Ga1 Lu1 O7 Sb1 Y1 (space group C2/c), wavelength: 248, thickness: 2000, diameter: 50, bias: 3, gap: HSE06, bands: semilocal, hole mobility: 2.5
functional: a device simulation on DFT inputs
remark: with an input set by hand
hole drift mobility in the photodiode: 2.5 cm²/Vs

Ba15SrBi8Al8O48 (space group F-43m), wavelength: 580, thickness: 500, diameter: 5, bias: 0, gap: HSE06, bands: semilocal, electron mobility: 260
functional: AMSET (on r2SCAN's bands)
remark: with an input set by hand
hole drift mobility in the photodiode: 10.1 cm²/Vs

BaSn2O5 (barium tin oxide) (space group Pbam), wavelength: 266, thickness: 1000, diameter: 30, bias: 2, gap: HSE06, bands: semilocal, hole mobility: 0.75
functional: a device simulation on DFT inputs
remark: with an input set by hand
hole drift mobility in the photodiode: 0.8 cm²/Vs

AlN (aluminum nitride) (space group Pbam), wavelength: 193, thickness: 2000, diameter: 80, bias: 5, gap: HSE06, bands: semilocal, hole mobility: 30, shift: 0.49
functional: a device simulation on DFT inputs
remark: with an input set by hand
hole drift mobility in the photodiode: 30.0 cm²/Vs

HgGe2O5 (space group Pbam), wavelength: 355, thickness: 2000, diameter: 80, bias: 5, gap: HSE06, bands: semilocal, hole mobility: 12.3
functional: a device simulation on DFT inputs
remark: with an input set by hand
hole drift mobility in the photodiode: 12.3 cm²/Vs